DFT results

crystal & case & method & remark & result \\
\hline
amorphous Ga-Zn oxide (Ga:Zn = 1:1) & Zn atom (bonded to 4 O; 3.02 Å from the defect) at an O vacancy (charge 0; the missing O was bonded to 1 Ga and 3 Zn; nearest metals Zn at 1.6 Å, Ga at 1.6 Å, Zn at 1.8 Å, Ga at 3.0 Å and Zn at 3.0 Å) & HSE06 on r2SCAN geometries & such values missed their lab check; a learned potential made the glass & ⁶⁷Zn quadrupolar coupling constant C_Q 24.0 MHz \\
amorphous In-Ga-Zn oxide (In:Ga:Zn = 5:1:6) & Zn atom (neighbours O at 1.94, 1.98 and 2.03 Å; H at 1.64 Å; nearest metal Zn at 2.87 Å; 1.64 Å from the defect) at an O vacancy holding one H (charge +1; as H on metal; the missing O was bonded to 1 In and 2 Zn; nearest metals Zn at 1.9 Å, Zn at 2.0 Å, In at 2.3 Å, Zn at 2.8 Å and Zn at 3.1 Å) & LAK on r2SCAN geometries & such values missed their lab check; a learned potential made the glass; includes a lasting rearrangement of the glass & ⁶⁷Zn quadrupolar coupling constant C_Q 10.4 MHz; η (EFG) 0.86 \\
amorphous In-Ga-Zn oxide (In:Ga:Zn = 2:1:3) & Zn atom (bonded to 4 O; 3.24 Å from the defect) at an O vacancy holding one H (charge -1; as H on metal; the missing O was bonded to 1 In, 1 Ga and 1 Zn; nearest metals Zn at 1.7 Å, Ga at 1.7 Å, In at 2.3 Å, In at 2.8 Å and Zn at 3.2 Å) & r²SCAN & such values missed their lab check; a learned potential made the glass; it may ionize in a larger cell; metals trap two of the electrons, and in HSE06 such forms are almost never as stable as charge +1 & ⁶⁷Zn quadrupolar coupling constant C_Q 23.0 MHz; η (EFG) 0.47 \\
non-crystalline In-Zn oxide of metal composition In:Zn = 1:5 & Zn atom (bonded to 4 O; 2.83 Å from the defect) at interstitial H (charge +1; as a hydroxyl; nearest metals Zn at 2.4 Å, Zn at 2.4 Å, Zn at 2.5 Å, Zn at 2.8 Å and Zn at 2.8 Å) & r²SCAN & such values missed their lab check; a learned potential made the glass & ⁶⁷Zn quadrupolar coupling constant C_Q 25.2 MHz; η (EFG) 0.69 \\
amorphous Ga-Zn oxide (Ga:Zn = 1:2) & Zn atom (bonded to 4 O; 3.81 Å from the defect) at an O vacancy holding one H (charge +1; as H on metal; the missing O was bonded to 4 Zn; nearest metals Zn at 1.7 Å, Zn at 2.0 Å, Zn at 2.2 Å, Zn at 2.7 Å and Zn at 3.2 Å) & r²SCAN & such values missed their lab check; a learned potential made the glass & ⁶⁷Zn quadrupolar coupling constant C_Q 29.0 MHz; η (EFG) 0.76 \\
non-crystalline In-Zn oxide of metal composition In:Zn = 1:3 & Zn atom (with a share of the trapped electrons; neighbours O at 1.97, 2.00 and 2.09 Å; nearest metal Zn at 2.57 Å; 1.78 Å from the defect) at an O vacancy (charge 0; the missing O was bonded to 1 In and 3 Zn; nearest metals Zn at 1.6 Å, Zn at 1.8 Å, Zn at 1.8 Å, In at 2.6 Å and Zn at 3.1 Å) & HSE06 on r2SCAN geometries & such values missed their lab check; a learned potential made the glass & ⁶⁷Zn quadrupolar coupling constant C_Q 13.9 MHz; η (EFG) 0.26 \\
amorphous In-Ga-Zn oxide (In:Ga:Zn = 2:1:2) & Zn atom (neighbours O at 1.94, 1.98, 2.04 and 2.18 Å; nearest metal In at 3.04 Å; 2.11 Å from the defect) at an O vacancy (charge +2; the missing O was bonded to 2 In, 1 Ga and 1 Zn; nearest metals Ga at 1.6 Å, Zn at 2.1 Å, In at 2.6 Å, In at 2.8 Å and Zn at 3.4 Å) & r²SCAN & such values missed their lab check; a learned potential made the glass; the sign means little, as η is near 1 & ⁶⁷Zn quadrupolar coupling constant C_Q -18.0 MHz; η (EFG) 0.98 \\
amorphous In-Ga-Zn oxide (In:Ga:Zn = 1:3:6) & Zn atom (bonded to 5 O at 1.98 to 2.35 Å), defect-free, quenched sample 5 & r²SCAN & such values missed their lab check; a learned potential made the glass & ⁶⁷Zn quadrupolar coupling constant C_Q 32.4 MHz; η (EFG) 0.10 \\
a-InGaZnO$_{4}$ & Zn atom (bonded to 4 O; 2.45 Å from the defect) at an O vacancy (charge +2; the missing O was bonded to 1 In, 1 Ga and 2 Zn; nearest metals Zn at 1.9 Å, Ga at 2.0 Å, Zn at 2.4 Å, In at 2.5 Å and Ga at 3.2 Å) & HSE06 on r2SCAN geometries & such values missed their lab check; a learned potential made the glass & ⁶⁷Zn quadrupolar coupling constant C_Q -28.7 MHz \\
amorphous Ga-Zn oxide (Ga:Zn = 1:5) & Zn atom (bonded to 4 O; 3.96 Å from the defect) at an O vacancy holding one H (charge +1; as H on metal; the missing O was bonded to 1 Ga and 2 Zn; nearest metals Zn at 1.7 Å, Zn at 1.9 Å, Ga at 2.4 Å, Zn at 2.8 Å and Zn at 2.8 Å) & LAK on r2SCAN geometries & such values missed their lab check; a learned potential made the glass & ⁶⁷Zn quadrupolar coupling constant C_Q 24.5 MHz \\
amorphous multicomponent oxide with In, Ga and Zn cations in a mole ratio of 3:2:1 & Zn atom (bonded to 5 O; 3.54 Å from the defect) at an O vacancy holding one H (charge +1; as H on metal; the missing O was bonded to 1 In and 2 Ga; nearest metals Ga at 1.7 Å, Ga at 2.1 Å, In at 2.5 Å, Ga at 3.0 Å and Zn at 3.6 Å) & LAK on r2SCAN geometries & such values missed their lab check; a learned potential made the glass & ⁶⁷Zn quadrupolar coupling constant C_Q 26.5 MHz \\
non-crystalline In-Zn oxide of metal composition In:Zn = 1:2 & Zn atom (bonded to 4 O; 3.25 Å from the defect) at an O vacancy (charge 0; the missing O was bonded to 2 In and 2 Zn; nearest metals Zn at 1.7 Å, In at 2.1 Å, In at 2.1 Å, Zn at 2.7 Å and Zn at 3.3 Å) & LAK on r2SCAN geometries & such values missed their lab check; a learned potential made the glass; it may ionize in a larger cell & ⁶⁷Zn quadrupolar coupling constant C_Q 25.0 MHz \\
non-crystalline In-Zn oxide of metal composition In:Zn = 2:1 & Zn atom (bonded to 5 O; to 4 O without the defect; 3.82 Å from the defect) at interstitial H (charge +1; as a hydroxyl; nearest metals Zn at 2.4 Å, Zn at 2.5 Å, Zn at 2.5 Å, In at 2.8 Å and Zn at 2.9 Å) & LAK on r2SCAN geometries & such values missed their lab check; a learned potential made the glass & ⁶⁷Zn quadrupolar coupling constant C_Q 21.1 MHz \\
amorphous multicomponent oxide with In, Ga and Zn cations in a mole ratio of 2:3:1 & Zn atom (bonded to 4 O; to 5 O without the defect; 3.39 Å from the defect) at interstitial H (charge -1; as H on metal; nearest metals Ga at 1.7 Å, Zn at 1.8 Å, Ga at 2.7 Å, Ga at 3.1 Å and In at 3.2 Å) & LAK on r2SCAN geometries & such values missed their lab check; a learned potential made the glass; usually not the lowest form at this charge & ⁶⁷Zn quadrupolar coupling constant C_Q 27.0 MHz \\
amorphous multicomponent oxide with In, Ga and Zn cations in a mole ratio of 1:1:2 & Zn atom (bonded to 4 O; 3.62 Å from the defect) at an O vacancy (charge +2; the missing O was bonded to 1 Ga and 3 Zn; nearest metals Zn at 1.7 Å, Zn at 2.4 Å, Ga at 2.4 Å, Zn at 3.0 Å and Ga at 3.3 Å) & LAK on r2SCAN geometries & such values missed their lab check; a learned potential made the glass; includes a lasting rearrangement of the glass & ⁶⁷Zn quadrupolar coupling constant C_Q 22.7 MHz \\
amorphous multicomponent oxide with In, Ga and Zn cations in a mole ratio of 1:1:4 & Zn atom (bonded to 4 O; 3.89 Å from the defect) at an O vacancy with one H 2.9 Å away (charge -1; as H on metal; the missing O was bonded to 4 Zn; the metals nearest to the vacant site are Zn at 1.1 Å, Zn at 1.6 Å, Zn at 2.2 Å, Zn at 3.2 Å and Zn at 3.3 Å) & r²SCAN & such values missed their lab check; a learned potential made the glass; metals trap two of the electrons, and in HSE06 such forms are almost never as stable as charge +1; includes a lasting rearrangement of the glass & ⁶⁷Zn quadrupolar coupling constant C_Q 34.5 MHz; η (EFG) 0.46 \\